Calculated properties

ZnInGaO4 (IGZO) (space group R3m), arsenic substitutional on zinc, ordered structure, charge state +3, phonon-carrier scattering neglected, directionally averaged | r²SCAN + T-matrix and Boltzmann transport (remark: this method missed its lab check on dopants that give free carriers; the defect's scattering is probably a little low; the real, disordered material conducts heat much less well) | threshold defect concentration (lowering the lattice thermal conductivity at 300 K by 50%) 3.7e+20 cm⁻³
β-trisilicon tetranitride (space group P63/m), lead substitutional on silicon, uncharged defects, mean over crystal directions | r²SCAN + T-matrix and Boltzmann transport (remark: this method missed its lab check; this method makes the pure crystal's conductivity far too high; a defect's relative effect may be much too large) | threshold defect concentration (lowering the lattice thermal conductivity at 300 K by 10%) 1.3e+18 cm⁻³ | threshold defect concentration (lowering the lattice thermal conductivity at 300 K by 50%) 2.4e+19 cm⁻³